- TiN(111) + 1 ML O (next-layer N sites) + 1/3 ML H (on O), trimethylaluminium adsorbed, 0.93 nm² periodic slab, gas held at 10 Pa: transition-state theory on rev-vdW-DF2//r²SCAN+rVV10 (remark: not checked against measurements) log10 of the equilibrium fractional coverage by the intact molecule, ignoring reactions (250 °C) -1.8
- a-InGaZnO4 model prepared by cooling at 3 K/ps, Zn atom (neighbours O at 1.87, 1.92 and 2.01 Å; H at 1.65 Å; nearest metal Zn at 2.87 Å; 1.65 Å from the defect) at an O vacancy holding two H (charge 0; as two H on metals; the missing O was bonded to 2 In, 1 Ga and 1 Zn; nearest metals Ga at 1.7 Å, Zn at 2.0 Å, In at 2.2 Å, In at 2.6 Å and Zn at 3.3 Å): r²SCAN ΔSCF (remark: not checked against measurements; a learned potential made the glass) core-level Zn 2p binding-energy shift (relative to its element's mean in the defect-free film) 0.20 eV
- gaseous RhBr(CO)3, name: bromotricarbonylrhodium: ωB97X-D3(BJ) largest C-Rh-C angle 173 degrees
- (0001) face of ruthenium with 25% of its hcp hollows filled by oxygen in a 2×2 superstructure, Cl atom (bonded to Si) of intact adsorbed SiH2Cl2, surface concentration Γ = 0.99 nm⁻²: r²SCAN ΔSCF on r²SCAN+rVV10 geometries (remark: not checked against measurements; at best metastable, as a reacted form is lower) initial-state part of the Cl 2p3/2 shift (relative to Cl bonded to Si in gaseous SiH2Cl2, after adding the adsorbate-free surface's work function) 0.60 eV
- an extra La atom in amorphous Ta2O5, charge +3, mean over cells: PBEsol on r²SCAN geometries (remark: not checked against measurements; a learned potential made the glass; a lower path may be missing) barrier to migrate 10 Å from its lowest site 3.12 eV
- (0001)-oriented crystalline SiO2 (α-quartz) with 9.7 geminal surface hydroxyls per nm², N atom (in C12H33N4Zr; bonded to 2 C and Zr; one of 3 alike) of reacted Zr(NEtMe)4 (turned into C12H33N4Zr (with H from the slab, on O)), surface concentration Γ = 0.70 nm⁻²: r²SCAN ΔSCF on r²SCAN+rVV10 geometries (remark: not checked against measurements; other products may be lower) core-level N 1s binding-energy shift (relative to N bonded to 2 C and Zr in gaseous Zr(NEtMe)4) -0.03 eV, initial-state part of the N 1s shift (relative to N bonded to 2 C and Zr in gaseous Zr(NEtMe)4) 0.63 eV, final-state (screening) part of the N 1s shift (relative to N bonded to 2 C and Zr in gaseous Zr(NEtMe)4) -0.66 eV
- S substituting for Al at the coincidence interface of Al3Sc(111) with Ti-terminated TiN(111), interfacial solute density of one atom per 0.87 nm², 1:4 surface cells in coincidence at 0°, TiN side strained by -3.4% and -3.4%: PBEsol (remark: the same calculation in r2SCAN missed its lab check; an idealized interface, with no sites tried inside the TiN; the conductor would break within itself first) Rice-Wang change in the work of separation per solute atom (negative if embrittling) (solute on the Al3Sc fracture surface) -0.81 eV
- isolated P⁰–Sr⁰ atom pair, lowest-energy state found, with respect to the isolated atoms: scalar-relativistic CCSD(T) (remark: not checked against measurements) interaction energy (1.1 Å apart) 81.41 eV, interaction energy (1.2 Å apart) 53.90 eV, interaction energy (1.3 Å apart) 35.83 eV, interaction energy (1.4 Å apart) 24.07 eV, interaction energy (1.5 Å apart) 16.39 eV, interaction energy (1.6 Å apart) 11.31 eV
- Si-I, Vac(Si)-Vac(Si) complex, overall spin moment 1 μB when the defect charge is -1, 0 μB when it is -2: HISS (remark: the spin is unsure; may be a broken-symmetry spin state; the carrier changes its orbital on the way; from an extrapolated curve; such barriers missed their lab check, and real ones can be far lower) classical capture barrier from the configuration-coordinate curves (hole capture at charge -2) 1.66 eV
- SiH2Cl2(ad) → SiH2Cl(ad) + Cl(ad) on Ni/Si-terminated NiSi(111) precovered with 2.6 × 10¹⁴ Si atoms/cm², surface cell area 1.16 nm²: optB88-vdW//rev-vdW-DF2 (remark: not checked against measurements) reaction energy (each species adsorbed separately) -0.68 eV
- self-trapped-hole peroxide center with net charge +2 in amorphous In-Ga mixed oxide ([In]:[Ga] = 3:1), on atoms at most a few Å from an O site at the VB maximum, starting In–O bond distances 2.03/2.05/2.21 Å: DD-PBE0 (remark: a learned potential made the glass; not checked against measurements, and a related check on crystals missed; one site in one model) transition level below conduction band (+2/0) 1.51 eV, transition level above valence band (+2/0) 1.50 eV
- the Σ25 (534)[11-2] symmetric tilt grain boundary in bcc W: RPBE (remark: not checked against measurements) work of separation 4.57 J/m²
- near-interface regular In–O bond, a-Al2O3 on a-InGaZn4O7, 2.0 Å into the amorphous InGaZn4O7 from interface 2, total charge 0, reaction: In-O + H2 → In-H + H-O: HSE06 + transition-state theory with a kT/h prefactor (remark: one path at one site in one model; not checked against measurements) log10 of the zero-point-corrected forward rate per second (at 125 °C) 4.7, log10 of the zero-point-corrected forward rate per second (at 400 °C) 8.3, log10 of the zero-point-corrected reverse rate per second (at 125 °C) 6.2, log10 of the zero-point-corrected reverse rate per second (at 400 °C) 9.2
- monoclinic HfO2, As(Hf) defect, overall spin moment 0 μB when the defect charge is +1, 1 μB when it is 0: HISS (remark: one charge is never the lowest (negative U); the host also self-traps holes; such values missed their lab check) emission width at 0 K (hole capture at charge 0) 0.51 eV
- splitting of chemisorbed CH3Cl into adsorbed CH3 and a chlorine adatom on Si-terminated MoSi2(112) with the tetragonal structure: harmonic transition-state theory on r²SCAN+rVV10//rev-vdW-DF2 (remark: the same calculation in rev-vdW-DF2 missed its lab check on barriers) log10 of the forward rate constant in s⁻¹ (200 °C) 4.6, log10 of the forward rate constant in s⁻¹ (300 °C) 5.8, log10 of the forward rate constant in s⁻¹ (400 °C) 6.8, log10 of the backward rate constant in s⁻¹ (300 °C, per site at unit coverages) -16.0, log10 of the reaction probability per collision from the gas (300 °C) -5.4
- free-standing (100)-cut slab of CaF₂-type CeO2 (Fm-3m) containing 7 cation planes, adsorbate-free: r²SCAN+rVV10 (remark: not checked against measurements) mean cation Bader charge in cation layer 1 (counted from the surface, mean of both faces) 2.32 e, mean cation Bader charge in cation layer 2 (counted from the surface, mean of both faces) 2.38 e, mean cation Bader charge in cation layer 3 (counted from the surface, mean of both faces) 2.38 e, mean cation Bader charge in cation layer 4 (counted from the surface, mean of both faces) 2.38 e
- silicon-rich hydrogenated amorphous silicon nitride (SiN:H) with 13% H (modelled as Si52N56H16), reaction Si-Si + HF → Si-F + H-Si of one molecule with one Si-Si bond, at one 2.33 Å bond picked as typical, with the attacked Si bonded to 3 N and 1 Si, and the leaving Si to 2 N and 2 Si at angles of 102°, 111° and 134° to the bond: rev-vdW-DF2 on r²SCAN+rVV10 geometries (remark: barely checked against measurements; the glass is a bond-switching model; other bonds change too; probably about 0.2 eV too low, to judge by coupled cluster on molecules) transition-state energy (relative to the free gas and the empty glass) 1.22 eV, activation barrier (from the molecule's lowest state beside the bond) 1.66 eV
- zinc-blende SiGe (F-43m), Fe on Si's site, an ordered alloy, net spin 4 μB at charge 0 and 5 μB at charge -1: HISS (remark: the spin is unsure; such values missed their lab check) relaxation energy (charge 0, from the geometry of charge -1) 0.05 eV, Huang Rhys factor (charge 0, from the geometry of charge -1) 3.3, effective phonon energy (charge 0, along the 0/-1 configuration coordinate) 16 meV, relaxation energy (charge -1, from the geometry of charge 0) 0.06 eV, Huang Rhys factor (charge -1, from the geometry of charge 0) 3.5, effective phonon energy (charge -1, along the 0/-1 configuration coordinate) 17 meV
- (0001) face of beta-Si3N4 bearing 6.0 NH2 and 6.0 NH species per square nanometre, N atom (in Cl2H2NZr; bonded to 2 H and Zr) of the adsorbed product of the step N-ZrCl3* + NH3 → N-ZrCl2(NH2)* + HCl (earlier: ZrCl4 binds at N-H and loses Cl as HCl), surface concentration Γ = 0.67 nm⁻²: HSE06 ΔSCF on r²SCAN+rVV10 geometries (remark: its lab check passed, but had no case like this; the product may have lower forms) core-level N 1s binding energy (from the vacuum level of the adsorbate-free surface, calibrated to one measured line) 400.88 eV, core-level N 1s binding-energy shift (relative to the substrate's own line) 0.44 eV
- free-standing ZrO2 slab (parent phase: cubic Fm-3m, orientation: (110), cation layers: 8), adsorbate-free: r²SCAN+rVV10 (remark: not checked against measurements) energy of the crystal that it was cut from relative to the bulk monoclinic (P21/c) phase 138.1 meV per cation
- GeCl4 + AlI3 → GeCl3I + AlClI2 (gas-phase ligand exchange): CCSD(T)//ωB97X-D3(BJ) (remark: not checked against measurements; its basis overbinds saddles with such heavy atoms, so the barrier is probably too low) activation enthalpy at 298 K (from separated reactants, singlet path) 41.2 kJ/mol
- aqueous [Hg(C2H3N3)(OH)(H2O)]⁺, T-shaped, singlet, ligand bound by 1 ring N, protonated at ring N; ligand, in any protonation state: 1,2,4-triazole: ωB97M-V/SMD//B3LYP-D4 with no outer waters intrinsic atomic orbital charge on Hg 1.36 e, intrinsic atomic orbital charge on the 1,2,4-triazole ligand 0.26 e, intrinsic atomic orbital charge on the water ligand 0.02 e, intrinsic atomic orbital charge on the hydroxide ligand -0.64 e, intrinsic atomic orbital charge on the most positive H 0.421 e
- reactant complex of the gas-phase abstraction Pt(MeCp)(CH3)3 + Cl → Pt(cyclo[C(CH2)CHCHCHCH])(CH3)3 + HCl, doublet state: PW6B95-D3(BJ)//ωB97X-D3(BJ) (remark: not checked against measurements) enthalpy at 298 K relative to the separated reactants -119.3 kJ/mol
- the reaction Co(tmeda)Cl* + Al(CH3)2Cl2* → Co(tmeda)(CH3)Cl* + Al(CH3)Cl2* on Al/Co-terminated CoAl(110), tmeda: tetramethylethylenediamine: harmonic transition-state theory on rev-vdW-DF2 (remark: this method missed its lab check on barriers; the barrier may be far too high, as the path may not begin at the reactant's lowest pose; only an estimate, as no saddle converged) log10 of the backward rate constant in s⁻¹ (300 °C, per site at unit coverages) -6.2
- cubic Dy2O3, Si(i) defect: DD-RSH-CAM (remark: a lower state may be missing; the host's gap may be too wide; this method missed its lab check; 4f levels left out) transition level above valence band (+4/+2) 4.46 eV, transition level below conduction band (+4/+2) 2.28 eV, transition level above valence band (+2/0) 5.27 eV, transition level below conduction band (+2/0) 1.46 eV
- amorphous In-Ga-Zn-O (In:Ga:Zn = 2:2:1), O atom (bonded to 3 In and 1 Zn; to 3 In without the defect; 3.36 Å from the defect) at interstitial H (charge -1; as a hydroxyl; nearest metals Zn at 2.4 Å, Zn at 2.5 Å, In at 2.8 Å, In at 2.9 Å and In at 2.9 Å): r2SCAN (remark: not checked against measurements; a learned potential made the glass; metals trap two of the electrons, and in HSE06 such forms are almost never as stable as charge +1; includes a lasting rearrangement of the glass; without the cell's charged background, about 0.2 eV higher per unit of positive charge; with the core hole its sign may differ) initial-state O 1s binding-energy shift (relative to its element's mean in the defect-free film) 0.07 eV, initial-state O 1s binding-energy shift (relative to the same atom without the defect) 0.07 eV
- reaction H2* → 2 H* on Al-terminated RuAl(100) precovered with 7.4 Al per nm², surface cell area 1.07 nm²: optB88-vdW//rev-vdW-DF2 (remark: the same calculation in rev-vdW-DF2 missed its lab check on clean surfaces' barriers) reverse activation barrier from the separately adsorbed products 0.70 eV, energy of the transition state relative to the gas-phase reactant 0.68 eV, energy of the transition state less that on the clean surface, both relative to the gas -0.18 eV
- corundum (Al2O3), C(Al)-Cl(O) complex, charge +2, C1 symmetry, local vibrational mode: the 3rd highest of 3, mostly of atoms other than the defect's C: r2SCAN (remark: its lab check passed, but had no case like this) harmonic wavenumber 1074 cm-1
- ZrSi2 (Cmcm), randomly placed Zr atoms on Si sites, 2.9 per 100 lattice sites, or 4% of the Si sites: LDA on PBEsol geometries (remark: many defects may have changed form on relaxing) density of states at the Fermi level 0.28 states/(eV atom)
- gas-phase dissociative electron attachment e⁻ + SiCpCl2 → SiCl2⁻ + Cp: CCSD(T)//ωB97X-D3(BJ) (remark: not checked against measurements) thermochemical threshold energy at 0 K 0.14 eV
- reaction cyclo[CH2CH2CH2CH2CH2CH2]* → cyclo[CH2CH2CH2CH2CH2CH]* + H* on Mo/N-terminated β-Mo2N(001): r²SCAN+rVV10//rev-vdW-DF2 (remark: the same calculation in rev-vdW-DF2 missed its lab check) activation barrier from the adsorbed reactant 0.73 eV, energy of the transition state relative to the gas-phase reactant -0.09 eV
- first intermediate on the reaction profile for In-Sb bond breaking in water with H3PO4 as the etchant (InSb represented by the In(OH)2(H2O)-SbH2 cluster), 3 further explicit waters, etchant at 1 mol/L, a path on which the metal first binds the new group; at this point: with the bond whole and a new group other than water on the metal: ωB97M-V/SMD//B3LYP-D4 In-Sb Wiberg bond order (bond to the leaving group) 1.03, intrinsic atomic orbital charge on the central In 1.19 e, intrinsic atomic orbital charge on the leaving Sb 0.16 e